[DD-PBE0] orthorhombic Zr₃TiO₈ (Fmm2), Bi(Zr) (4-fold site), 1 in 6: computed largest spacing between adjacent energy levels near the Fermi level = 2.548 eV, computed energy separation between the highest filled and lowest empty states = 1.119 eV, net spin magnetisation per cell = 1 μ_B, highest spin moment of any atom = 0.192 μ_B
[MS1] BaPd2Cu3 (P6/mmm), Au substituting for Pd, 1 in 12 (remark: doubtful: it includes the strain energy of another functional's geometry): ΔE_sub = -0.22 eV
[PBEsol] Ta₂W₉Mo, (101̄0) surface slab, about 8 Å thick ({211} on the underlying cubic axes), with Re for the outermost W: average DOS within approximately ±0.2 eV of the Fermi level = 0.851 states/eV per atom
[WC] orthorhombic Cu₂Al (Cmcm), (001) surface, 10.6 Å film (remark: doubtful: it includes the strain energy of another functional's geometry): surface formation energy = 1.54 J m-2
[SevenNet-l3i5 (machine-learned potential)] CdZnGeO4 (Cm), neutral Ge vacancy (6-fold site), 28-atom cell, from the pure elements: formation energy = 9.16 eV
[PBEsol] tetragonal DyCu₂Si₂ (I4/mmm), (100) surface, 7.8 Å film: total magnetic moment per atom = 0.95 μB/atom
[r2SCAN] BaNiGe (Pnma), Si substituting for Ge, 1 in 8: average DOS within approximately ±0.4 eV of the Fermi level = 0.567 states/eV per atom
[PET-OMAD-S (machine-learned potential)] rhombohedral V₃Ru₂Ga₂ (R3̄m), (101̄1) surface, 7.2 Å film: surface formation energy = 2.72 J m-2
[HSEsol] rhombohedral CuAlSe₂ (R3m), (112̄0) surface, 11.9 Å film (remark: doubtful: this k-mesh is coarse for a metal): E_vac − E_CBM = 4.14 eV
[HISS] In2Sn3S7 (P21/m), neutral S vacancy (site 6 of 7), 48-atom cell (remark: doubtful: the run may have ended in a false, metastable or unconverged electronic or spin state): computed largest spacing between adjacent energy levels near the Fermi level = 0.608 eV, computed energy separation between the highest filled and lowest empty states = 0.000 eV
[PBEsol] cubic MnCo₂Ge (Fm3̄m), Ag(Mn), 1 in 8: ΔE_sub = 1.94 eV
[r2SCAN] Na2MnSiSe4 (P-4), neutral Na vacancy (site 1 of 3), 32-atom cell, from the pure elements: formation energy = 2.65 eV